First-principles data

| crystal | symmetry | system | functional | remark | theoretical electronic band gap [eV] |
|---|---|---|---|---|---|
| ZnSnGePAs | No. 1 | biaxial ε_∥ = -2%, (001) plane | r²SCAN | doubtful: the gap is so narrow that the bands may be crossed or inverted | 0.0 |
| MgIn2S4 (magnesium indium sulfide) | No. 186 | +0.5% uniaxial deformation along [1-100] | LDA | - | 0.4 |
| IrCo6Ni5 | No. 65 | - | PBEsol+DMFT | - | 0.0 |
| Ti4N3O | Cmmm | on the lattice of Ti4C3O | HSE12s | - | 0.0 |
| Rh2CoNiAl4 | No. 166 | - | HSE06 | - | 0.0 |
| CaInAlSe4 | I-4 | -2% biaxial strain in the (100) plane | B3PW91 | - | 3.6 |
| IrCuAl2 | No. 67 | pressure: 1.5 GPa | optB88-vdW | - | 0.0 |
| Mg2ZrVN4 | No. 10 | - | PBEsol | - | 0.0 |